| Compound | Space group | System | Functional | Result |
|---|---|---|---|---|
| MoTe4Br | P-1, No. 2 | 2D sheet, 1-layer slab | LDA | energy of cleavage 0.27 J m⁻² |
| SnPS3 | Pc | neutral S-on-P antisite (site 2 of 2), 40-atom cell | r2SCAN | calculated width of the largest electronic gap close to EF 1.205 eV; calculated energy gap between occupied and unoccupied states 0.605 eV |
| L10 NiCu | - | (110) facet, 3.5-Å-thick slab | MACE-MPA-0 (machine-learned potential) | surface energy γ 1.74 J m⁻² |
| epsilon-Cu3Sn | Pmmn, No. 59 | (100) facet, 8.5-Å-thick slab | PET-OMAD-S (machine-learned potential) | surface energy γ 1.03 J m⁻² |
| MnP-type NiSi | - | - | rev-vdW-DF2 | DOS near EF (about ±0.4 eV) 0.289 states/eV per atom |
| Cd2TeSe | P-4m2, No. 115 | - | PBE0 | calculated VBM–CBM gap 1.85 eV |
| intermetallic PtNi5 | Pmmm, No. 47 | (110) facet, 8.4-Å-thick slab | PBE | surface energy γ 1.74 J m⁻² |
| lanthanum platinum germanide (LaPtGe) | I4_1md, No. 109 | (110) facet, 4.6-Å-thick slab | r2SCAN | DOS near EF (about ±0.2 eV) 0.533 states/eV per atom |